DFT results

LaNi<sub>2</sub>Ga<sub>2</sub> (space group No. 70) | r²SCAN | occupation n_5d per La atom: 2.2 | occupied La 5d band center relative to the Fermi level: -2.62 eV | occupation n_4f per La atom: 0.2 | occupied La 4f band center relative to the Fermi level: -1.83 eV | occupation n_3d per Ni atom: 8.9 | occupied Ni 3d band center relative to the Fermi level: -1.96 eV
C<sub>14</sub>H<sub>12</sub>ClNO<sub>3</sub> (space group No. 2) | r2SCAN+rVV10 | occupation n_2p per N atom: 3.6 | occupied N 2p band center relative to the valence band maximum: -5.92 eV | occupation n_3p per Cl atom: 5.1 | occupied Cl 3p band center relative to the valence band maximum: -3.22 eV
La<sub>8</sub>Sn<sub>5</sub>Bi (space group No. 82) | r²SCAN | occupation n_5p per Sn atom: 3.0 | occupied Sn 5p band center relative to the Fermi level: -1.61 eV | occupation n_6s per Bi atom: 1.6 | occupied Bi 6s band center relative to the Fermi level: -10.93 eV | occupation n_6p per Bi atom: 3.6 | occupied Bi 6p band center relative to the Fermi level: -2.52 eV
BaAu<sub>2</sub>In<sub>5</sub> (space group No. 12) | r²SCAN | occupation n_5p per Ba atom: 6.0 | occupied Ba 5p band center relative to the Fermi level: -14.17 eV | occupation n_5d per Au atom: 9.6 | occupied Au 5d band center relative to the Fermi level: -5.19 eV | occupation n_5s per In atom: 1.2 | occupied In 5s band center relative to the Fermi level: -5.53 eV
Bi<sub>3</sub>AlO<sub>6</sub> (space group No. 36) | r²SCAN | occupation n_2p per O atom: 5.1 | occupied O 2p band center relative to the valence band maximum: -2.56 eV
In2UBr2Cl4 (space group #12) | r2SCAN+U | occupation n_5s per In atom: 1.9 | occupied In 5s band center relative to the valence band maximum: -1.98 eV | occupation n_5p per In atom: 0.7 | occupation n_6d per U atom: 2.2 | occupation n_5f per U atom: 2.8 | occupied U 5f band center relative to the valence band maximum: -0.76 eV
YSc<sub>4</sub>Pt<sub>5</sub> (space group No. 123) | r²SCAN | occupation n_4d per Y atom: 2.1 | occupied Y 4d band center relative to the Fermi level: -2.90 eV | occupation n_3d per Sc atom: 1.8 | occupied Sc 3d band center relative to the Fermi level: -3.09 eV | occupation n_5d per Pt atom: 9.0 | occupied Pt 5d band center relative to the Fermi level: -3.76 eV
Y<sub>2</sub>ZrAg (space group No. 123) | r²SCAN | occupation n_4d per Y atom: 2.2 | occupied Y 4d band center relative to the Fermi level: -1.24 eV | occupation n_4d per Zr atom: 3.1 | occupied Zr 4d band center relative to the Fermi level: -0.87 eV | occupation n_4d per Ag atom: 9.8 | occupied Ag 4d band center relative to the Fermi level: -5.12 eV
IrBiAs (space group No. 14) | r²SCAN | occupation n_5d per Ir atom: 8.0 | occupied Ir 5d band center relative to the valence band maximum: -3.14 eV | occupation n_6s per Bi atom: 1.8 | occupied Bi 6s band center relative to the valence band maximum: -11.06 eV | occupation n_6p per Bi atom: 3.1 | occupied Bi 6p band center relative to the valence band maximum: -3.24 eV
Ba<sub>3</sub>InAlSn<sub>2</sub> (space group No. 44) | r²SCAN | occupation n_5p per Ba atom: 6.0 | occupied Ba 5p band center relative to the Fermi level: -14.15 eV | occupation n_5s per In atom: 1.2 | occupied In 5s band center relative to the Fermi level: -5.84 eV | occupation n_5p per In atom: 2.6 | occupied In 5p band center relative to the Fermi level: -2.26 eV
Sr2LuOsO6 (space group P21/c) | r²SCAN | occupation n_5d per Lu atom: 1.3 | occupied Lu 5d band center relative to the valence band maximum: -4.07 eV | occupation n_4f per Lu atom: 14 | occupied Lu 4f band center relative to the valence band maximum: -2.86 eV | occupation n_5d per Os atom: 5.2 | occupied Os 5d band center relative to the valence band maximum: -4.51 eV
Sc<sub>4</sub>Cr<sub>2</sub>Al<sub>3</sub>C<sub>3</sub> (space group No. 15) | r²SCAN | occupation n_2p per C atom: 3.3 | occupied C 2p band center relative to the Fermi level: -3.15 eV